DFT results

Crystal, Space group, Case, Functional, Remark, Result
Ti5Se4, "I4/m, tetragonal", "Gd_Ti center (12-fold site), 1 in 15", HISS, -, density of states within about 0.4 eV of the Fermi level 0.186 states/eV per atom; spin polarisation near the Fermi level 27.97 %; net spin moment of the cell 13.82 μB; largest spin moment on one atom 7.437 μB
VIr2Al8, "Immm, orthorhombic", "Ge_Al center (next to 7 Al, 3 Ir and 1 V), 1 in 32", PBEsol, -, density of states within about 0.4 eV of the Fermi level 0.246 states/eV per atom
lithium niobite (LiNbO2), -, -, HSE06, -, calculated widest gap near the Fermi level 2.678 eV; calculated gap between filled and empty levels 2.446 eV
Pt7Cu2, P-31m, "neutral Cu vacancy, 27-atom cell, Pt-rich", r2SCAN+SOC, doubtful: it includes the strain energy of another functional's geometry, formation energy 0.83 eV